{"compound": "reaction Ni(dmap)* → Ni(CH3N(CH3)CH2C(CH3)O)* + H* on Al-terminated NiAl(100)", "system": "dmap: 1-dimethylamino-2-propoxide", "method": "harmonic transition-state theory on RPBE//rev-vdW-DF2", "remark": "the barrier may be too low, as DFT didn't follow the whole path", "log10 k_fwd (s⁻¹) at 200 °C": 0.8, "log10 k_fwd (s⁻¹) at 300 °C": 3.1, "log10 k_fwd (s⁻¹) at 400 °C": 4.8, "log10 k_b (s⁻¹ per site, unit coverages) at 300 °C": 4.4}
{"compound": "reaction Rh(EtCp)(cod)* → Rh(cyclo[C(CHCH3)CHCHCHCH])(cod)* + H* on Rh(211) precovered with 7.9 NH per nm²", "system": "1.78 nm² cell, cod: 1,5-cyclooctadiene", "method": "harmonic transition-state theory on r2SCAN+rVV10//rev-vdW-DF2", "remark": "the same calculation in rev-vdW-DF2 missed its lab check on clean surfaces' barriers; the slab's lower magnetic state isn't used; may be too fast, as any rise to the separated fragments isn't counted", "log10 k_fwd (s⁻¹) at 200 °C": 5.6, "log10 k_fwd (s⁻¹) at 300 °C": 6.8, "log10 k_fwd (s⁻¹) at 400 °C": 7.7}
{"compound": "reaction Ir(EtCp)(chd)* → Ir(cyclo[C(CHCH3)CHCHCHCH])(chd)* + H* on Ir(211)", "system": "chd: 1,3-cyclohexadiene", "method": "harmonic transition-state theory on rev-vdW-DF2", "remark": "this method missed its lab check on barriers; an adsorbate's ring lies on the surface, and has nearly left its metal; the saddle is mainly another motion than the bond's breaking", "log10 k_fwd (s⁻¹) at 200 °C": 9.4, "log10 k_fwd (s⁻¹) at 300 °C": 9.9, "log10 k_fwd (s⁻¹) at 400 °C": 10.2, "log10 k_b (s⁻¹ per site, unit coverages) at 300 °C": -1.4}
{"compound": "the reaction Ru(EtCp)(dmpd)* → Ru(CH3C(CH2)CHC(CH2)CH2)(EtCp)* + H* on Ru(10-15) precovered with 5.9 CO per nm²", "system": "1.69 nm² cell, dmpd: 2,4-dimethylpentadienyl", "method": "harmonic transition-state theory on RPBE//rev-vdW-DF2", "remark": "may be too fast, as any rise to the separated fragments isn't counted; the reactant is unbound in this method, so this means little", "log10 k_fwd (s⁻¹) at 200 °C": 12.6, "log10 k_fwd (s⁻¹) at 300 °C": 12.7, "log10 k_fwd (s⁻¹) at 400 °C": 12.8}